We ran r2SCAN-L on V substituting for Ti in Ba3HfTi2O9 (P-3m1) (1 in 4) and found that its total magnetic moment per cell is 1 μ_B and its maximum spin magnetic moment on a single atom is 0.923 μ_B. When O_N in iron indium nitride (Fe₇InN₂) (Fm3̄m, No. 225) (site fraction 1/8) is calculated with HSE, the total magnetic moment per cell is 73.43 μ_B and the maximum spin magnetic moment on a single atom is 3.165 μ_B. When Cr_V in magnesium vanadium oxide (Mg₃VO₄) (Pm3̄m, No. 221) (site fraction 1/4) is calculated with r²SCAN, the total magnetic moment per cell is 0.998 μ_B and the maximum spin magnetic moment on a single atom is 3.626 μ_B. We ran GGA-PBEsol on Sr_Ca (6-fold site) in calcium lanthanum ruthenium oxide (Ca₂LaRuO₆) (Pc, No. 7) (site fraction 1/8) (remark: not the ground state) and found that its total magnetic moment per cell is 12 μ_B and its maximum spin magnetic moment on a single atom is 1.662 μ_B. We ran r2SCAN+rVV10 on Cr_Mn in vanadium manganese gallium carbide (V₃MnGa₂C₂) (P3m1, No. 156) (site fraction 1/4) (remark: doubtful) and found that its total magnetic moment per cell is 11.69 μ_B. When W_Ti in geikielite (MgTiO₃) (site fraction 1/8) is calculated with PBEsol+U, the total magnetic moment per cell is 1.997 μ_B and the maximum spin magnetic moment on a single atom is 1.148 μ_B. When v_Ge[0] in Na₂TiGeO₅ (P4/nmm, No. 129) (36-atom simulation cell) is calculated with AM05+SOC, the total magnetic moment per cell is 4 μ_B, the maximum spin magnetic moment on a single atom is 0.756 μ_B and the magnitude of the largest atomic orbital magnetic moment is 0.002 μ_B. We ran GGA-PBEsol on S_F in copper fluoride (CuF₃) (R3̄c, No. 167) (site fraction 1/24) (remark: doubtful: the moment doesn't fit the electron count, so bands are partly filled on this k-mesh) and found that its total magnetic moment per cell is 0.713 μ_B and its maximum spin magnetic moment on a single atom is 0.572 μ_B. When Li_Mg (site 1 of 5) in magnesium zinc oxide (Mg₅Zn₃O₈) (P3m1, No. 156) (site fraction 1/15) is calculated with mBEEF, the total magnetic moment per cell is 1 μ_B and the maximum spin magnetic moment on a single atom is 0.119 μ_B. We ran r²SCAN on v_F[0] (site 3 of 4) in KSb₄F₁₃ (I4̄, No. 82) (36-atom simulation cell) and found that its total magnetic moment per cell is 1 μ_B and its maximum spin magnetic moment on a single atom is 0.141 μ_B. When Mn substituting for Sc in CaScAuTe3 (P21/m) (1 in 4) is calculated with r²SCAN (remark: doubtful: the moment doesn't fit the electron count, so bands are partly filled on this k-mesh), the total magnetic moment per cell is 4.667 μ_B and the maximum spin magnetic moment on a single atom is 4.476 μ_B. When Bi_Se in MgCd₂S₂Se (Imm2, No. 44) (site fraction 1/5) is calculated with GGA-PBEsol, the total magnetic moment per cell is 1 μ_B and the maximum spin magnetic moment on a single atom is 0.256 μ_B. When Lu_Tb in Ba₃Tb₂O₅Cl₂ (I4/mmm, No. 139) (site fraction 1/4) is calculated with HISS, the total magnetic moment per cell is 18 μ_B and the maximum spin magnetic moment on a single atom is 5.853 μ_B. When S_Br in Sr₂H₂BrI (P4mm, No. 99) (site fraction 1/4) is calculated with GGA-PBEsol, the total magnetic moment per cell is 0.926 μ_B and the maximum spin magnetic moment on a single atom is 0.498 μ_B. When a neutral Mn-on-Ca antisite in Ca2MnWN4 (Pmn21) (32-atom cell) is calculated with r²SCAN, the total magnetic moment per cell is 5 μ_B and the maximum spin magnetic moment on a single atom is 4.113 μ_B. We ran r²SCAN on Ti_Zn (site 4 of 4) in 8H-ZnS (site fraction 1/24) and found that its total magnetic moment per cell is 2 μ_B and its maximum spin magnetic moment on a single atom is 1.489 μ_B. We ran r²SCAN on v_Bi[0] (site 3 of 3) in lanthanum bismuth iron oxide (LaBi₃Fe₄O₁₂) (Pm, No. 6) (40-atom simulation cell) and found that its total magnetic moment per cell is 37 μ_B and its maximum spin magnetic moment on a single atom is 3.830 μ_B. When Pb substituting for Al in rhombohedral LaAlO3 (R-3c) (25% Pb) is calculated with N12, the total magnetic moment per cell is 0.947 μ_B and the maximum spin magnetic moment on a single atom is 0.239 μ_B. When v_K[0] (site 2 of 2) in potassium sodium indium bromide (K₂NaInBr₄) (P2/m, No. 10) (32-atom simulation cell) is calculated with DFT-LDA (remark: doubtful: the moment doesn't fit the electron count, so bands are partly filled on this k-mesh), the total magnetic moment per cell is 0.718 μ_B and the maximum spin magnetic moment on a single atom is 0.063 μ_B. We ran r2SCAN+rVV10 on v_O[0] (site 1 of 5) in Ba₂NiTe₄O₁₀Cl₂ (P1̄, No. 2) (38-atom simulation cell) and found that its total magnetic moment per cell is 4 μ_B and its maximum spin magnetic moment on a single atom is 1.655 μ_B. When Pb_Se[0] (site 2 of 2) in Pb₄SSe₃ (Imm2, No. 44) (32-atom simulation cell) is calculated with r²SCAN (remark: doubtful: the moment doesn't fit the electron count, so bands are partly filled on this k-mesh), the total magnetic moment per cell is 0.645 μ_B and the maximum spin magnetic moment on a single atom is 0.109 μ_B. When O_H (site 1 of 3) in francium rubidium hydride (FrRb₄H₅) (Immm, No. 71) (site fraction 1/15) is calculated with GGA-PBEsol, the total magnetic moment per cell is 0.999 μ_B and the maximum spin magnetic moment on a single atom is 0.543 μ_B. When Nb_Si in stannite-type Cu₂ZnSiTe₄ (site fraction 1/4) is calculated with r²SCAN, the total magnetic moment per cell is 1 μ_B and the maximum spin magnetic moment on a single atom is 0.874 μ_B. When Mg_Fe in rubidium iron sulfide (RbFeS₂) (Immm, No. 71) (site fraction 1/8) is calculated with r²SCAN, the total magnetic moment per cell is 4.001 μ_B and the maximum spin magnetic moment on a single atom is 3.426 μ_B.